Within r2SCAN+rVV10, Ta3O2 (Aem2) is found to have a density of 13.54 g/cm³, an energy above competing phases of 94 meV/atom, a cohesive energy of 7.84 eV/atom and a states at Fermi level of 0.05 per eV per atom.